DFT results

ZrCl4/Si(111):OH, with each top-layer Si bonded to a single OH, coverage 0.87 per nm², reacted: split into ZrCl3 (on O) and Cl (unbound), 1 Zr-Cl bond opened by ωB97M-V//r2SCAN+rVV10 (remark: not checked against measurements; an idealized termination; other products may be lower) => E_ads for reactive adsorption from the gas phase (negative if exothermic) -1.55 eV
NF3 adsorbed at a hydroxylated wurtzite ZnO(0001) surface bearing 5.6 OH in bridging sites per nm², coverage 0.92 per nm², reacted: split into NO (with O from the surface, on O) and 3 × F (on Zn), 3 F-N bonds opened by r2SCAN+rVV10 (remark: not checked against measurements; the slab has an unscreened polarization field; other products may be lower) => E_ads for reactive adsorption from the gas phase (negative if exothermic) -6.09 eV
CF2 adsorbed on fluorinated bixbyite Y2O3(111) with 9.3 F per nm², coverage 0.52 per nm², reacted: split into CF (on O and Y) and F (on Y), 1 C-F bond opened by rev-vdW-DF2//r2SCAN+rVV10 (remark: not checked against measurements; one of several forms of this termination; other products may be lower) => E_ads for reactive adsorption from the gas phase (negative if exothermic) -2.13 eV
Si0.5Ge0.5(100)-(2×1) with Cl-capped dimers (one Cl per dimer atom) and adsorbed NO, coverage 0.82 per nm², reacted: its N on 1 Ge and 1 Si, its O on 1 Si, inserted into a surface bond, and in the surface 2 Ge-Si bonds opened by rev-vdW-DF2//r2SCAN+rVV10 (remark: not checked against measurements; one random arrangement of the alloy; other products may be lower) => E_ads for reactive adsorption from the gas phase (negative if exothermic) -1.02 eV